Simulation summary

| crystal | case | functional | distance from the Ag atom to its nearest neighbour, O (charge +5) [Å] |
|---|---|---|---|
| LiNbO3-type TaLiO₃ | Ag interstitial (Agᵢ) | HSE06 | 1.97 |